Computed values

| compound | symmetry | theory | result |
|---|---|---|---|
| Ta$_{3}$Nb$_{2}$ | I4/mmm, no. 139 | r²SCAN | CIE L* 72; a* value 5; b* -4; chroma C* 7 |
| AgSb$_{2}$TeS$_{3}$ | R-3m, no. 166 | r2SCAN+rVV10 | elastic constant C$_{11}$ 90.2 GPa; elastic constant C$_{12}$ 59.7 GPa; elastic constant C$_{13}$ 40.1 GPa; elastic constant C$_{33}$ 68.8 GPa; elastic constant C$_{44}$ 9.6 GPa; elastic constant C$_{14}$ 3.7 GPa |